VSiC₂ (P3m1) by DFT-PBEsol -> ΔE_f 0.08 eV per atom
RbGeI₃ (Pm-3m) by DFT-r2SCAN -> ΔE_f -0.98 eV per atom
BaRu2P2 (I4/mmm) by DFT-r2SCAN (remark: doubtful: it includes the strain energy of another functional's geometry) -> ΔE_f -1.07 eV per atom
MgSiN₂ (P3m1) by DFT-PBE -> ΔE_f -0.82 eV per atom
Sr₂ZrTiO₆ (I4/m) by DFT-PBEsol -> ΔE_f -3.30 eV per atom
Ca5Ge3H (I4/mcm) by DFT-r2SCAN (remark: doubtful: it includes the strain energy of another functional's geometry) -> ΔE_f -0.72 eV per atom
GeSiO₄ (I-4) by DFT-r2SCAN (remark: doubtful: it includes the strain energy of another functional's geometry) -> ΔE_f -2.37 eV per atom
TeMoO₆ (P4/mmm) by DFT-PBEsol (remark: doubtful) -> ΔE_f -1.37 eV per atom
Ba₂PbSnO₆ (P4/mmm) by DFT-PBE -> ΔE_f -1.91 eV per atom
LiAuTaBr₆ (R3) by MS2 (remark: doubtful: it includes the strain energy of another functional's geometry) -> ΔE_f -0.82 eV per atom
SrO (P4/nmm) by PBE+D4 -> ΔE_f -2.52 eV per atom; vs experimental value: SrO (Fm-3m): formation enthalpy -141.2 kcal/mol (heat of oxidation per mole of metal)
HfTiN (Cmmm) by PW91 (remark: doubtful: it includes the strain energy of another functional's geometry) -> ΔE_f -1.27 eV per atom